DFT results

crystal & case & method & remark & result \\
\hline
bare TiN(100) & reaction [C3H5O]* + Ru(EtCp)2 → EtCp* + [C3H5O]Ru(EtCp)* (Ru(EtCp)2 = bis(ethylcyclopentadienyl)ruthenium) at a full inhibitor layer of acetone (bound by acetone → C3H5O* + ½ H2; 3.4 per nm²), 1.78 nm² cell & rev-vdW-DF2//r²SCAN+rVV10 & not checked against measurements; from a constrained structure, not a true saddle & ETS relative to the separated reactants 4.38 eV; ETS − EIS, with the adsorbed state as initial state (IS) 4.99 eV \\
amorphous Al2O3 with 7.2 OH per nm² & reaction O-H* + MoCl5 → O-MoCl4* + HCl at a full inhibitor layer of benzoic acid (bound by PhCOOH + OH* → C7H5O2* + H2O; 4.5 per nm²), 1.11 nm² cell & rev-vdW-DF2//r²SCAN+rVV10 & not checked against measurements; from a constrained structure, not a true saddle; one patch of a glass that a learned potential made; the slab has a lower form & ETS relative to the separated reactants 4.35 eV; ETS − EIS, with the adsorbed state as initial state (IS) 4.84 eV; transition-state destabilization by the inhibitor (positive if raised), inhibited minus uninhibited surface at their respective best sites 5.37 eV \\
amorphous HfO2 with 6.7 OH per nm² & reaction Hf(NMe2)4 → HfC8H24N4(H)* (in which the surface's O-H bond parts, with what it took from the surface in brackets; Hf(NMe2)4 = tetrakis(dimethylamido)hafnium) at a full inhibitor layer of CF3C2H4SH (bound by CF3C2H4SH + OH* → C3H4SF3* + H2O; 3.3 per nm²), 1.19 nm² cell & ωB97M-V//r²SCAN+rVV10 & not checked against measurements; from a constrained structure, not a true saddle; one patch of a glass that a learned potential made & ETS relative to the separated reactants -0.65 eV; ETS − EIS, with the adsorbed state as initial state (IS) 0.24 eV \\
pristine Cu(111) & reaction [C4H9S]* + TiBr4 → Br* + [C4H9S]TiBr3 at a full inhibitor layer of butanethiol (bound by BuSH → C4H9S* + ½ H2; 6.1 per nm²), in-plane cell area 1.48 nm² & r²SCAN+rVV10 & not checked against measurements; an inhibitor lifts off the surface, over an unknown barrier; includes a rearrangement of the surface; the top may be a constrained point on the way into the layer & ETS relative to the separated reactants 2.78 eV \\
pristine Ir(111) & reaction RuCp2 → C10H9Ru* + H* (by C-H scission; RuCp2 = bis(cyclopentadienyl)ruthenium), in-plane cell area 1.02 nm² & rev-vdW-DF2//r²SCAN+rVV10 & r2SCAN+rVV10 missed its lab check on barriers; a higher saddle may lie on the way & ETS relative to the separated reactants -0.70 eV \\
amorphous Si3N4 with 4.3 NH2 and 4.3 NH per nm² & reaction N-H* + Ru(EtCp)2 → N-Ru(EtCp)* + EtCpH (Ru(EtCp)2 = bis(ethylcyclopentadienyl)ruthenium) at a full inhibitor layer of pinacolborane (bound by HBpin + H* → BC6H12O2* + H2; 1.7 per nm²), less one molecule per cell,, 1.16 nm² cell & optB88-vdW//r²SCAN+rVV10 & not checked against measurements; its edge-sharing tetrahedra may be unusually reactive; one patch of a glass that a learned potential made; the slab has a lower form & ETS relative to the separated reactants 0.86 eV; ETS − EIS, with the adsorbed state as initial state (IS) 2.35 eV; transition-state destabilization by the inhibitor (positive if raised), inhibited minus uninhibited surface at their respective best sites -0.44 eV; E(adsorbed products) − E(separated reactants) 0.46 eV; ΔE, separated reactants → separated products 1.73 eV \\
pristine W(110) & reaction SiH3(NSi2H6) → SiH2(NSi2H6)* + H* at a full inhibitor layer of aniline (bound by aniline → C6H6N* + ½ H2; 2.7 per nm²), less one molecule per cell,, in-plane cell area 1.48 nm² & optB88-vdW//r²SCAN+rVV10 & not checked against measurements; from a constrained structure, not a true saddle & ETS relative to the separated reactants -3.28 eV; transition-state destabilization by the inhibitor (positive if raised), inhibited minus uninhibited surface at their respective best sites 2.08 eV \\
wurtzite-type CoO(0001) surface with a bridging OH coverage of 5.7 nm⁻² (model of the native oxide of Co) & reaction MoO2Cl2 → MoO2Cl* + Cl* at a full inhibitor layer of butylphosphonic acid (bound by BuPO3H2 → PC4H10O3* + H*; 2.8 per nm²), less one molecule per cell,, in-plane cell area 1.40 nm² & optB88-vdW//r²SCAN+rVV10 & not checked against measurements; the inhibitors move aside, over an unknown barrier; this method nearly closes the oxide's gap & ETS relative to the separated reactants -2.43 eV; transition-state destabilization by the inhibitor (positive if raised), inhibited minus uninhibited surface at their respective best sites -0.16 eV; E(adsorbed products) − E(separated reactants) -2.55 eV \\
bare Ru(0001) & reaction Hf(NMe2)4 → C8H23HfN4* + H* (by C-H scission; Hf(NMe2)4 = tetrakis(dimethylamido)hafnium) at a full inhibitor layer of pentanenitrile (bound by BuCN → C5H8N* + ½ H2; 2.5 per nm²), less one molecule per cell,, 1.57 nm² cell & rev-vdW-DF2//r²SCAN+rVV10 & not checked against measurements; a higher saddle may lie on the way; an unconfirmed saddle & ETS relative to the separated reactants -1.34 eV; ETS − EIS, with the adsorbed state as initial state (IS) 0.26 eV; transition-state destabilization by the inhibitor (positive if raised), inhibited minus uninhibited surface at their respective best sites 1.50 eV \\
bare Pt(111) & reaction Ru(tmm)(CO)3 → C7H5O3Ru* + H* (by C-H scission; Ru(tmm)(CO)3 = tricarbonyl(trimethylenemethane)ruthenium) at a full inhibitor layer of acetic acid (bound by AcOH → C2H3O2* + ½ H2; 7.2 per nm²), less one molecule per cell,, 1.67 nm² cell & r²SCAN+rVV10 & not checked against measurements; the top may be a constrained point on the way into the layer & ETS relative to the separated reactants 1.68 eV; transition-state destabilization by the inhibitor (positive if raised), inhibited minus uninhibited surface at their respective best sites 4.71 eV \\
amorphous SiO2 with 4.1 OH per nm² & reaction O-H* + MoO2Cl2 → O-MoO2Cl* + HCl at a full inhibitor layer of (dimethylamino)dimethyl(octyl)silane (bound by SiMe2(nOct)(NMe2) + H* → SiC10H23* + C2H7N; 2.8 per nm²), less one molecule per cell,, 1.45 nm² cell & optB88-vdW//r²SCAN+rVV10 & not checked against measurements; one patch of a glass that a learned potential made; the reference layer relaxed to a lower form; the slab has a lower form & ETS relative to the separated reactants 0.24 eV; ETS − EIS, with the adsorbed state as initial state (IS) 0.97 eV; E(adsorbed products) − E(separated reactants) 0.12 eV; ΔE, separated reactants → separated products 0.13 eV \\
CoSi₂(111) (bare, Si-Co-Si termination) & reaction HfCl4 → HfCl3* + Cl* at a full inhibitor layer of (dimethylamino)trimethylsilane (bound by SiMe3(NMe2) → SiC5H14N* + H*; 2.7 per nm²), less one molecule per cell,, in-plane cell area 1.10 nm² & r²SCAN+rVV10 & not checked against measurements; the top may be a constrained point on the way into the layer & ETS relative to the separated reactants -0.47 eV; transition-state destabilization by the inhibitor (positive if raised), inhibited minus uninhibited surface at their respective best sites 0.62 eV \\
bare cubic TaN(100), distorted & reaction Hf(NMe2)4 → C8H23HfN4* + H* (by C-H scission, on the surface's metal atoms; Hf(NMe2)4 = tetrakis(dimethylamido)hafnium) at a full inhibitor layer of ethanol (bound by EtOH → C2H5O* + ½ H2; 7.8 per nm²), in-plane cell area 1.54 nm² & r²SCAN+rVV10 & not checked against measurements; from a constrained structure, not a true saddle; its electronic state is in doubt; the ideal slab's distortion is peculiar to this cell & ETS relative to the separated reactants 4.13 eV; ETS − EIS, with the adsorbed state as initial state (IS) 4.71 eV; transition-state destabilization by the inhibitor (positive if raised), inhibited minus uninhibited surface at their respective best sites 7.56 eV \\
hydroxylated rutile-type SnO₂(110) with 4.7 μ1-OH and 4.7 μ2-OH per nm² & reaction O-[C3H9Si]* + MoO2Cl2 → O-MoO2Cl* + [C3H9Si]Cl at a full inhibitor layer of (dimethylamino)trimethylsilane (bound by SiMe3(NMe2) + H* → SiC3H9* + C2H7N; 2.3 per nm²), in-plane cell area 1.29 nm² & rev-vdW-DF2//r²SCAN+rVV10 & not checked against measurements; an unconfirmed saddle; sensitive to the slab's thickness & ETS relative to the separated reactants 2.13 eV; ETS − EIS, with the adsorbed state as initial state (IS) 2.34 eV \\
pristine Mo(110) & reaction Hf(MeCp)2Me2 → HfC12H13* + H* + CH3* + CH3* (in which further bonds part too; Hf(MeCp)2Me2 = dimethylbis(methylcyclopentadienyl)hafnium), in-plane cell area 1.12 nm² & RPBE//r²SCAN+rVV10 & r2SCAN+rVV10 missed its lab check on barriers; a higher saddle may lie on the way; crowded by its periodic images; other bonds change too & ETS relative to the separated reactants 0.79 eV; maximum activation energy from any minimum along the reaction path 0.32 eV \\
disordered RuO₂ on Ru(0001) with an OH density of 3.8 nm⁻² (ruthenium native-oxide model) & reaction [C4H9S]* + MoCl5 → Cl* + [C4H9S]MoCl4 at a full inhibitor layer of butanethiol (bound by BuSH + OH* → C4H9S* + H2O; 3.8 per nm²), in-plane cell area 1.57 nm² & rev-vdW-DF2//r²SCAN+rVV10 & not checked against measurements; an unconfirmed saddle; its electronic state is in doubt; one patch of a glass that a learned potential made & ETS relative to the separated reactants -0.76 eV \\
amorphous Si₂N₂O (1.7 NH₂/nm², 3.4 OH/nm², 3.4 NH/nm²) & reaction O-H* + Ru(EtCp)2 → O-Ru(EtCp)* + EtCpH (Ru(EtCp)2 = bis(ethylcyclopentadienyl)ruthenium) at a full inhibitor layer of (dimethylamino)trimethylsilane (bound by SiMe3(NMe2) + H* → SiC3H9* + C2H7N; 2.5 per nm²), less one molecule per cell,, in-plane cell area 1.18 nm² & ωB97M-V//r²SCAN+rVV10 & not checked against measurements; its edge-sharing tetrahedra may be unusually reactive; one patch of a glass that a learned potential made; the slab has a lower form & ETS relative to the separated reactants 2.17 eV; ETS − EIS, with the adsorbed state as initial state (IS) 3.08 eV; transition-state destabilization by the inhibitor (positive if raised), inhibited minus uninhibited surface at their respective best sites 0.73 eV; E(adsorbed products) − E(separated reactants) 1.54 eV; ΔE, separated reactants → separated products 2.12 eV \\
pristine Co(0001) & reaction Mo(PhEt)2 → C16H19Mo* + H* (by C-H scission; Mo(PhEt)2 = bis(ethylbenzene)molybdenum), in-plane cell area 1.47 nm² & optB88-vdW//r²SCAN+rVV10 & r2SCAN+rVV10 missed its lab check on barriers; a higher saddle may lie on the way; a lower path may exist; a structure isn't fully relaxed & ETS relative to the separated reactants -1.15 eV \\
bare Ta(110) & reaction Ru(EtCp)2 → C14H17Ru* + H* (by C-H scission; Ru(EtCp)2 = bis(ethylcyclopentadienyl)ruthenium), 1.23 nm² cell & rev-vdW-DF2//r²SCAN+rVV10 & r2SCAN+rVV10 missed its lab check on barriers & ETS relative to the separated reactants -2.93 eV \\
Si(100)-(2×1):NH₂,H (one pair per dimer, NH₂ confined to one side of the dimer row) & reaction Si-H* + Hf(MeCp)2Me(OMe) → Si-Hf(MeCp)2(OMe)* + CH4 (Hf(MeCp)2Me(OMe) = methoxo(methyl)bis(methylcyclopentadienyl)hafnium), in-plane cell area 1.18 nm² & optB88-vdW//r²SCAN+rVV10 & r2SCAN+rVV10 missed its lab check on barriers & ETS relative to the separated reactants 0.60 eV \\
model native oxide of Mo: a-MoO₃, 4.1 OH nm⁻² & reaction O-H* + Ru(EtCp)2 → O-Ru(EtCp)* + EtCpH (Ru(EtCp)2 = bis(ethylcyclopentadienyl)ruthenium) at a full inhibitor layer of 3-hexyne (bound by hexyne + H* → C6H11*; 2.7 per nm²), less one molecule per cell,, in-plane cell area 1.46 nm² & HSE06-D3(BJ)//r²SCAN+rVV10 & not checked against measurements; an unconfirmed saddle; one patch of a glass that a learned potential made & ETS relative to the separated reactants 1.86 eV; ETS − EIS, with the adsorbed state as initial state (IS) 2.70 eV; transition-state destabilization by the inhibitor (positive if raised), inhibited minus uninhibited surface at their respective best sites 2.00 eV \\
amorphous InGaZnO₄ with 6.9 OH/nm² & reaction Hf(NEtMe)4 → Hf(NEtMe)3* + NEtMe* (Hf(NEtMe)4 = tetrakis(ethylmethylamido)hafnium), in-plane cell area 2.33 nm² & optB88-vdW//r²SCAN+rVV10 & r2SCAN+rVV10 missed its lab check on barriers; a higher saddle may lie on the way; a lower path may exist; one patch of a glass that a learned potential made; the slab has a lower form & ETS relative to the separated reactants -1.52 eV \\
pristine Rh(111) & reaction MoO2Cl2 → MoOCl2* + O* at a full inhibitor layer of (dimethylamino)trimethylsilane (bound by SiMe3(NMe2) → SiC5H14N* + ½ H2; 2.0 per nm²), in-plane cell area 0.99 nm² & r²SCAN+rVV10 & not checked against measurements; r2SCAN+rVV10's magnetism here may be an artefact; the inhibitors move aside, over an unknown barrier & ETS relative to the separated reactants -0.71 eV; ETS − EIS, with the adsorbed state as initial state (IS) 1.41 eV; transition-state destabilization by the inhibitor (positive if raised), inhibited minus uninhibited surface at their respective best sites 0.92 eV; E(adsorbed products) − E(separated reactants) -1.60 eV \\
a-WO₃ with 4.1 OH/nm² (W native oxide model) & reaction [C2H3O2]* + MoCl5 → Cl* + [C2H3O2]MoCl4 at a full inhibitor layer of acetic acid (bound by AcOH + OH* → C2H3O2* + H2O; 3.4 per nm²), less one molecule per cell,, in-plane cell area 1.46 nm² & rev-vdW-DF2//r²SCAN+rVV10 & not checked against measurements; from a constrained structure, not a true saddle; one patch of a glass that a learned potential made & ETS relative to the separated reactants 0.32 eV; ETS − EIS, with the adsorbed state as initial state (IS) 1.26 eV \\